Q: What does r²SCAN give for nitrogen incorporated in place of oxygen in an amorphous oxide of In, Ga and Zn in the atomic ratio 10:1:1 (charge +1, as N bonded to an O, with O bonded to In at 2.22 Å, In at 2.24 Å, and N bonded to Ga at 1.93 Å, Ga at 1.98 Å, Zn at 2.00 Å) (remark: a learned potential made the glass)?
A: The O–N bond length is 1.512 Å, the harmonic frequency of the defect's highest localized mode with the host clamped is 788 1/cm, the Bader charge q$_{Bader}$ of that O is -0.88 e and the Bader charge q$_{Bader}$ of that N is -0.93 e.

Q: What does r²SCAN give for N on O's site in amorphous In-Zn oxide (In:Zn = 1:3) (charge +1, as N bonded to an O, with O bonded to Zn at 2.03 Å, Zn at 2.07 Å, and N bonded to Zn at 1.91 Å, Zn at 2.05 Å, In at 2.11 Å) (remark: a learned potential made the glass)?
A: The O–N bond length is 1.541 Å, the harmonic frequency of the defect's highest localized mode with the host clamped is 716 1/cm, the Bader charge q$_{Bader}$ of that O is -0.86 e and the Bader charge q$_{Bader}$ of that N is -0.88 e.

Q: What does r²SCAN give for N on O's site in amorphous In-Ga oxide (In:Ga = 2:1) (charge +1, as N bonded to an O, with O bonded to In at 2.23 Å, In at 2.30 Å, and N bonded to Ga at 1.89 Å, Ga at 1.93 Å, Ga at 2.29 Å) (remark: a learned potential made the glass)?
A: The O–N bond length is 1.529 Å, the harmonic frequency of the defect's highest localized mode with the host clamped is 768 1/cm, the Bader charge q$_{Bader}$ of that O is -0.89 e and the Bader charge q$_{Bader}$ of that N is -0.97 e.

Task: estimate the r²SCAN result for N on O's site in amorphous In-Ga oxide (In:Ga = 1:5) (charge +1, as N bonded to an O, with O bonded to Ga at 1.85 Å, Ga at 2.09 Å, and N bonded to Ga at 1.94 Å, Ga at 1.97 Å, Ga at 2.14 Å) (remark: a learned potential made the glass).
Answer: O–N bond length 1.508 Å, harmonic frequency of the defect's highest localized mode with the host clamped 852 1/cm, Bader charge q$_{Bader}$ of that O -0.90 e and Bader charge q$_{Bader}$ of that N -0.90 e

Q: What does r²SCAN give for N on O's site in amorphous In-Ga oxide (In:Ga = 1:2) (charge +1, as N bonded to an O, with O bonded to Ga at 2.04 Å, In at 2.31 Å, In at 2.43 Å, and N bonded to Ga at 1.93 Å, Ga at 2.01 Å, In at 2.20 Å) (remark: a learned potential made the glass)?
A: The O–N bond length is 1.524 Å, the harmonic frequency of the defect's highest localized mode with the host clamped is 771 1/cm, the Bader charge q$_{Bader}$ of that O is -0.90 e and the Bader charge q$_{Bader}$ of that N is -0.91 e.

Task: estimate the r²SCAN result for amorphous InGaZnO$_4$ with one O atom replaced by N (charge +1, as N bonded to an O, with O bonded to Ga at 1.89 Å, Ga at 1.96 Å, and N bonded to Zn at 1.98 Å, In at 2.21 Å, In at 2.33 Å) (remark: a learned potential made the glass).
Answer: O–N bond length 1.522 Å, harmonic frequency of the defect's highest localized mode with the host clamped 777 1/cm, Bader charge q$_{Bader}$ of that O -0.94 e and Bader charge q$_{Bader}$ of that N -0.84 e

Q: What does r²SCAN give for nitrogen incorporated in place of oxygen in an amorphous oxide of In, Ga and Zn in the atomic ratio 1:3:2 (charge +1, as N bonded to an O, with O bonded to Ga at 1.89 Å, and N bonded to Ga at 1.92 Å, In at 2.14 Å, In at 2.17 Å) (remark: a learned potential made the glass)?
A: The O–N bond length is 1.471 Å, the harmonic frequency of the defect's highest localized mode with the host clamped is 870 1/cm, the Bader charge q$_{Bader}$ of that O is -0.83 e and the Bader charge q$_{Bader}$ of that N is -0.88 e.

Task: estimate the r²SCAN result for a substitutional nitrogen impurity (N_O) in an amorphous oxide of In and Zn in the atomic ratio 1:5 (charge +1, as N bonded to an O, with O bonded to Zn at 1.94 Å, Zn at 1.99 Å, Zn at 2.20 Å, and N bonded to Zn at 1.93 Å, In at 2.21 Å, In at 2.28 Å) (remark: a learned potential made the glass).
Answer: O–N bond length 1.539 Å, harmonic frequency of the defect's highest localized mode with the host clamped 761 1/cm, Bader charge q$_{Bader}$ of that O -0.91 e and Bader charge q$_{Bader}$ of that N -0.86 e

Q: What does r²SCAN give for nitrogen incorporated in place of oxygen in an amorphous oxide of In, Ga and Zn in the atomic ratio 1:4:1 (charge +1, as N bonded to an O, with O bonded to Ga at 1.96 Å, In at 2.35 Å, and N bonded to Ga at 1.95 Å, Zn at 1.98 Å, Ga at 1.98 Å) (remark: a learned potential made the glass)?
A: The O–N bond length is 1.542 Å, the harmonic frequency of the defect's highest localized mode with the host clamped is 740 1/cm, the Bader charge q$_{Bader}$ of that O is -0.86 e and the Bader charge q$_{Bader}$ of that N is -0.92 e.

Q: What does r²SCAN give for nitrogen incorporated in place of oxygen in an amorphous oxide of In, Ga and Zn in the atomic ratio 2:1:2 (charge +1, as N bonded to an O, with O bonded to Zn at 1.93 Å, and N bonded to Zn at 2.03 Å, In at 2.14 Å, In at 2.23 Å) (remark: a learned potential made the glass; in a larger cell the conduction band may take its electrons)?
A: The O–N bond length is 1.478 Å, the harmonic frequency of the defect's highest localized mode with the host clamped is 798 1/cm, the Bader charge q$_{Bader}$ of that O is -0.82 e and the Bader charge q$_{Bader}$ of that N is -0.83 e.

Task: estimate the r²SCAN result for N on O's site in amorphous Ga-Zn oxide (Ga:Zn = 5:1) (charge +1, as N bonded to an O, with O bonded to Ga at 1.89 Å, Zn at 2.20 Å, and N bonded to Ga at 1.90 Å, Ga at 1.92 Å, Zn at 2.08 Å) (remark: a learned potential made the glass).
Answer: O–N bond length 1.520 Å, harmonic frequency of the defect's highest localized mode with the host clamped 816 1/cm, Bader charge q$_{Bader}$ of that O -0.91 e and Bader charge q$_{Bader}$ of that N -0.94 e

Q: What does r²SCAN give for a substitutional nitrogen impurity (N_O) in an amorphous oxide of In and Zn in the atomic ratio 2:1 (charge +1, as N bonded to an O, with O bonded to Zn at 1.99 Å, Zn at 2.03 Å, Zn at 2.05 Å, and N bonded to Zn at 1.94 Å, Zn at 2.05 Å, In at 2.10 Å) (remark: a learned potential made the glass; in a larger cell the conduction band may take its electrons)?
A: The O–N bond length is 1.561 Å, the harmonic frequency of the defect's highest localized mode with the host clamped is 723 1/cm, the Bader charge q$_{Bader}$ of that O is -0.91 e and the Bader charge q$_{Bader}$ of that N is -0.88 e.

Task: estimate the r²SCAN result for nitrogen incorporated in place of oxygen in an amorphous oxide of In, Ga and Zn in the atomic ratio 2:2:1 (charge +1, as N bonded to an O, with O bonded to Zn at 2.11 Å, In at 2.15 Å, Zn at 2.28 Å, and N bonded to Zn at 1.96 Å, Ga at 1.99 Å, In at 2.13 Å) (remark: a learned potential made the glass).
Answer: O–N bond length 1.513 Å, harmonic frequency of the defect's highest localized mode with the host clamped 805 1/cm, Bader charge q$_{Bader}$ of that O -0.89 e and Bader charge q$_{Bader}$ of that N -0.88 e

Q: What does r²SCAN give for nitrogen incorporated in place of oxygen in an amorphous oxide of In, Ga and Zn in the atomic ratio 2:1:3 (charge +1, as N bonded to an O, with O bonded to Zn at 1.96 Å, Zn at 2.13 Å, Zn at 2.25 Å, and N bonded to Ga at 1.94 Å, Zn at 1.97 Å) (remark: a learned potential made the glass)?
A: The O–N bond length is 1.533 Å, the harmonic frequency of the defect's highest localized mode with the host clamped is 735 1/cm, the Bader charge q$_{Bader}$ of that O is -0.90 e and the Bader charge q$_{Bader}$ of that N is -0.86 e.

Task: estimate the r²SCAN result for N on O's site in amorphous Ga-Zn oxide (Ga:Zn = 1:1) (charge +1, as N bonded to an O, with O bonded to Zn at 1.91 Å, Zn at 2.11 Å, and N bonded to Ga at 1.88 Å, Zn at 1.92 Å, Zn at 1.97 Å) (remark: a learned potential made the glass).
Answer: O–N bond length 1.504 Å, harmonic frequency of the defect's highest localized mode with the host clamped 837 1/cm, Bader charge q$_{Bader}$ of that O -0.89 e and Bader charge q$_{Bader}$ of that N -0.90 e

Q: What does r²SCAN give for nitrogen incorporated in place of oxygen in an amorphous oxide of In, Ga and Zn in the atomic ratio 3:2:1 (charge +1, as N bonded to an O, with O bonded to In at 2.10 Å, In at 2.25 Å, and N bonded to Ga at 1.94 Å, Ga at 1.97 Å, In at 2.20 Å) (remark: a learned potential made the glass)?
A: The O–N bond length is 1.490 Å, the harmonic frequency of the defect's highest localized mode with the host clamped is 838 1/cm, the Bader charge q$_{Bader}$ of that O is -0.87 e and the Bader charge q$_{Bader}$ of that N is -0.93 e.

Q: What does r²SCAN give for a substitutional nitrogen impurity (N_O) in an amorphous oxide of In and Zn in the atomic ratio 1:1 (charge +1, as N bonded to an O, with O bonded to In at 2.11 Å, In at 2.25 Å, In at 2.36 Å, Zn at 2.45 Å, and N bonded to Zn at 1.91 Å, Zn at 1.93 Å, Zn at 1.95 Å) (remark: a learned potential made the glass)?
A: The O–N bond length is 1.549 Å, the harmonic frequency of the defect's highest localized mode with the host clamped is 717 1/cm, the Bader charge q$_{Bader}$ of that O is -0.92 e and the Bader charge q$_{Bader}$ of that N is -0.87 e.

Task: estimate the r²SCAN result for nitrogen incorporated in place of oxygen in an amorphous oxide of In, Ga and Zn in the atomic ratio 2:1:1 (charge +1, as N bonded to an O, with O bonded to In at 2.15 Å, In at 2.18 Å, and N bonded to Ga at 1.91 Å, Ga at 1.91 Å, In at 2.16 Å) (remark: a learned potential made the glass).
Answer: O–N bond length 1.500 Å, harmonic frequency of the defect's highest localized mode with the host clamped 829 1/cm, Bader charge q$_{Bader}$ of that O -0.90 e and Bader charge q$_{Bader}$ of that N -0.92 e

Q: What does r²SCAN give for a substitutional nitrogen impurity (N_O) in an amorphous oxide of In and Zn in the atomic ratio 1:2 (charge +1, as N bonded to an O, with O bonded to Zn at 1.98 Å, Zn at 2.12 Å, and N bonded to Zn at 1.94 Å, Zn at 1.99 Å, Zn at 2.00 Å) (remark: a learned potential made the glass)?
A: The O–N bond length is 1.590 Å, the harmonic frequency of the defect's highest localized mode with the host clamped is 681 1/cm, the Bader charge q$_{Bader}$ of that O is -0.90 e and the Bader charge q$_{Bader}$ of that N is -0.88 e.

Q: What does r²SCAN give for amorphous Ga$_2$O$_3$ with one O atom replaced by N (charge +1, as N bonded to an O, with O bonded to Ga at 1.90 Å, Ga at 1.91 Å, and N bonded to Ga at 1.84 Å, Ga at 1.93 Å) (remark: a learned potential made the glass)?
A: The O–N bond length is 1.494 Å, the harmonic frequency of the defect's highest localized mode with the host clamped is 864 1/cm, the Bader charge q$_{Bader}$ of that O is -0.94 e and the Bader charge q$_{Bader}$ of that N is -0.86 e.

Task: estimate the r²SCAN result for N on O's site in amorphous In2O3 (charge +1, as N bonded to an O, with O bonded to In at 2.15 Å, In at 2.22 Å, In at 2.36 Å, and N bonded to In at 2.14 Å, In at 2.24 Å, In at 2.37 Å) (remark: a learned potential made the glass).
Answer: O–N bond length 1.585 Å, harmonic frequency of the defect's highest localized mode with the host clamped 731 1/cm, Bader charge q$_{Bader}$ of that O -0.94 e and Bader charge q$_{Bader}$ of that N -0.92 e

Task: estimate the r²SCAN result for nitrogen incorporated in place of oxygen in an amorphous oxide of In, Ga and Zn in the atomic ratio 4:1:1 (charge +1, as N bonded to an O, with O bonded to In at 2.06 Å, In at 2.32 Å, and N bonded to Ga at 1.90 Å, In at 2.20 Å, In at 2.30 Å) (remark: a learned potential made the glass).
Answer: O–N bond length 1.498 Å, harmonic frequency of the defect's highest localized mode with the host clamped 821 1/cm, Bader charge q$_{Bader}$ of that O -0.87 e and Bader charge q$_{Bader}$ of that N -0.87 e

Q: What does r²SCAN give for N on O's site in amorphous In-Ga-Zn oxide (In:Ga:Zn = 1:1:2) (charge +1, as N bonded to an O, with O bonded to Ga at 1.92 Å, In at 2.11 Å, and N bonded to Zn at 1.98 Å, In at 2.09 Å, In at 2.23 Å) (remark: a learned potential made the glass)?
A: The O–N bond length is 1.510 Å, the harmonic frequency of the defect's highest localized mode with the host clamped is 790 1/cm, the Bader charge q$_{Bader}$ of that O is -0.93 e and the Bader charge q$_{Bader}$ of that N is -0.81 e.

Q: What does r²SCAN give for a substitutional nitrogen impurity (N_O) in an amorphous oxide of In and Zn in the atomic ratio 5:1 (charge +1, as N bonded to an O, with O bonded to In at 2.15 Å, In at 2.32 Å, and N bonded to In at 2.13 Å, In at 2.13 Å, In at 2.21 Å) (remark: a learned potential made the glass)?
A: The O–N bond length is 1.477 Å, the harmonic frequency of the defect's highest localized mode with the host clamped is 849 1/cm, the Bader charge q$_{Bader}$ of that O is -0.87 e and the Bader charge q$_{Bader}$ of that N is -0.87 e.